crystal & space group & system & observed & functional & remark & result \\
\hline
Zn$_{2}$SO & P-4m2 & - & - & PET-OMAD-S+D3(BJ) (machine-learned potential) & - & shear modulus (VRH average) 32.85 GPa; isotropic Young's modulus in the Voigt–Reuss–Hill (VRH) scheme 89.44 GPa; excess enthalpy over a mechanical mixture of F-43m ZnO and F-43m ZnS 85.79 meV atom⁻¹; ν (Hill average) 0.361; speed of sound (longitudinal, polycrystalline) 5.487 km s⁻¹; transverse elastic wave velocity in the polycrystal 2.558 km s⁻¹ \\
cubic ZrC & - & - & shear modulus = 170 GPa (single crystal), Young's modulus = 388 GPa (cubic, NaCl-type), C11 = 472 GPa (single crystal, 298 K, carbon-deficient, ZrC0.89 to ZrC0.94), C12 = 98.7 GPa (cubic, single crystal, 298 K), C44 = 159.3 GPa (rock salt, single crystal) & r²SCAN & - & electronic density of states near the Fermi level (within about 0.4 eV) 0.140 states/eV per atom; shear modulus (VRH average) 171.4 GPa; isotropic Young's modulus in the Voigt–Reuss–Hill (VRH) scheme 412.2 GPa; elastic stiffness c11 471.6 GPa; elastic stiffness c12 110.4 GPa; elastic stiffness c44 165.5 GPa \\
HfSSe & - & neutral vacancy on the Hf sublattice ($\mathrm{V_{Hf}}$) (next to 1 S and 5 Se) in a sheet, 27-atom cell & - & LDA & doubtful & ionization energy 6.12 eV \\
MnFeNi (11-20) surface & P3m1 & 4.9 Å film & - & LDA & doubtful: it includes the strain energy of another functional's geometry & surface energy γ 3.74 J/m^2 \\
Ag$_{2}$CS$_{3}$ & Cmc2$_{1}$ & - & - & r²SCAN & - & highest Γ-point phonon frequency of the simulation cell 922.5 1/cm \\
Ti$_{4}$GeC$_{3}$ & P-43m & Ge-site As ($\mathrm{As_{Ge}}$), 1 in 4 & - & LDA & - & substitution energy E$_{sub}$ -1.76 eV \\
ordered In$_{0.5}$Ga$_{0.5}$P$_{0.75}$As$_{0.25}$ & Pm & Ga-site Cd ($\mathrm{Cd_{Ga}}$) (site 1 of 2), 12.5% Cd & - & PBEsol & - & a-axis length 6.681 angstrom; b 3.996 angstrom; cell length c 7.038 angstrom; average distance from the impurity site to the 4 nearest atoms 2.540 angstrom; ΔV/V (per-atom volumes) 1.086 % \\
AuCuSb$_{2}$ & - & (10-10) slab, about 11 Å thick, with Pb for the outermost Sb & - & PBE & - & electron work function 3.83 eV \\
orthorhombic PtSi & Pnma & - & - & optB88-vdW & - & electronic density of states near the Fermi level (within about 0.4 eV) 0.246 states/eV per atom \\
ordered Sc$_{0.8}$Al$_{0.2}$N & R-3m & neutral Al on the Sc site ($\mathrm{Al_{Sc}}$) (site 1 of 2), 40-atom cell & - & PBE & - & average outward displacement of the defect's nearest neighbors -0.060 angstrom; maximum displacement of a host atom from its unrelaxed position 0.060 angstrom \\
FeNiP & P-62m & neutral Fe on the Ni site ($\mathrm{Fe_{Ni}}$), 27-atom cell & - & PBEsol & - & average outward displacement of the defect's nearest neighbors -0.028 angstrom; maximum displacement of a host atom from its unrelaxed position 0.039 angstrom \\
ordered PbSe$_{0.6}$Te$_{0.4}$ (100) surface & C2/m & 6.5 Å film & - & HSE06 & - & calculated minimum direct band gap 0.997 eV \\
Sr$_{2}$AsH & P4/mmm & - & - & PBEsol & - & V/N 25.5 A^3/atom \\
ordered AlP$_{0.5}$As$_{0.5}$ (11-20) surface & R3m & 15.8 Å film & - & PBEsol & - & calculated minimum direct band gap 1.410 eV \\
wurtzite MgTe & P6$_{3}$mc & neutral vacancy on the Mg sublattice ($\mathrm{V_{Mg}}$), under -0.75% of biaxial strain in the (0001) plane, 36-atom cell & - & B3LYP & doubtful & net spin magnetic moment per cell 2 Bohr magnetons \\
ordered Mg$_{0.25}$Zn$_{0.75}$O & R3m & - & - & PBE & doubtful: it includes the strain energy of another functional's geometry & enthalpy of formation -1.72 eV per atom \\